MoPt2-type VPt2, biaxial ε_∥ = -1.5%, (010) plane by HSEsol -> calculated band gap 0.00 eV
orthorhombic BaPtAu4 (space group Cmmm, orthorhombic), P = 1 GPa by HISS -> calculated band gap 0.00 eV
Al4As3Sb (space group Pmm2) by HSE -> calculated band gap 1.46 eV
orthorhombic LaYPtCu (space group Amm2, orthorhombic) by HSEsol -> calculated band gap 0.00 eV
tetragonal Cu2HgSiSe4 (space group I-42m, tetragonal), -4.5% biaxial strain in (001), no Poisson relaxation by HSE -> calculated band gap 1.41 eV
tetragonal MoCo (space group P4/mmm, tetragonal), +2% biaxial strain in (001), no Poisson relaxation by HSE -> calculated band gap 0.00 eV
LuPtGe3 (space group I4mm), on the lattice of LaPtGe3 by HSE -> calculated band gap 0.00 eV
LuSnSbTe4 (space group R3m) by HSE -> calculated band gap 0.66 eV
tetragonal Ga3P2As (space group P-4m2, tetragonal), keeping the In3P2As lattice by AM05 -> calculated band gap 0.00 eV
monoclinic Li2SnPbBr6 (space group Pm, monoclinic) by HSE -> calculated band gap 3.40 eV
monoclinic In4SnO8 (space group C2/m, monoclinic), under uniaxial strain of -1.6% in the [001] direction by HSE -> calculated band gap 2.74 eV
In2GaAlAs4 (space group P3m1), on the lattice of In2GaAlP4 by BEEF-vdW -> calculated band gap 0.22 eV
orthorhombic Ga2Te3 (digallium tritelluride) (space group Imm2, orthorhombic) by HSE -> calculated band gap 0.97 eV [expt.: Ga2Te3 (sphalerite type, F-43m): band gap 1.1 eV]
tetragonal TaNbRu (space group I4mm, tetragonal) by HISS -> calculated band gap 0.00 eV
monoclinic GePb3C3Sn (space group Cm, monoclinic) by LDA -> calculated band gap 0.00 eV
triclinic Ba2Te2SeS (space group P1, triclinic), biaxial ε_∥ = -2.4%, (001) plane by HSE -> calculated band gap 1.23 eV
rhombohedral Ca2Co3Ag (space group R-3m, rhombohedral) by r²SCAN -> calculated band gap 0.00 eV
monoclinic PbGe3O8 (space group P2/m, monoclinic), keeping the SnGe3O8 lattice by TPSSh -> calculated band gap 1.89 eV
rhombohedral Pb3ZnSe2Te2 (space group R3m, rhombohedral) by GGA-PBEsol -> calculated band gap 0.16 eV
MgTaZn2 (space group Fm-3m) by HSE -> calculated band gap 0.00 eV
tetragonal ScSbSe (space group P4/nmm, tetragonal) by SCAN -> calculated band gap 0.00 eV
rhombohedral MgCN2 (magnesium carbodiimide) (space group R-3m, rhombohedral) by GW (G0W0 from r2SCAN) -> calculated band gap 6.55 eV
trigonal Zn4SSeTe2 (space group P3m1, trigonal) by HSE -> calculated band gap 1.46 eV
trigonal CsYSe2 (space group P-3m1, trigonal) by RS-DDH -> calculated band gap 3.09 eV
trigonal MgZn5S4Se2 (space group P3m1, trigonal) by DD-PBE0 -> calculated band gap 2.97 eV
rhombohedral CdBi2HfO6 (space group R3, rhombohedral), keeping the MgBi2HfO6 lattice by TPSSh -> calculated band gap 3.72 eV
orthorhombic BaZnO2 (barium zinc oxide) (space group Cmcm, orthorhombic), biaxial ε_∥ = -1.5%, (001) plane by GGA-PBEsol -> calculated band gap 2.43 eV
hexagonal ZrP2 (zirconium diphosphide) (space group P6/mmm, hexagonal), keeping the ZrGa2 lattice by HISS -> calculated band gap 0.00 eV
rhombohedral MgBi2Te4 (space group R-3m, rhombohedral) by TASK -> calculated band gap 1.53 eV
orthorhombic Sn3CSi2 (space group Imm2, orthorhombic) by HSE -> calculated band gap 0.00 eV
monoclinic CoInSi (space group P21/m, monoclinic) by HISS -> calculated band gap 0.00 eV
monoclinic RhClI2 (space group C2/m, monoclinic) by DD-PBE0 -> calculated band gap 2.01 eV